Computed values

The (010) surface of Cd2HgSe2Te in Cm (11.0 Å film) was studied in hybrid DFT (HSE06), where its calculated band gap equals 1.65 eV.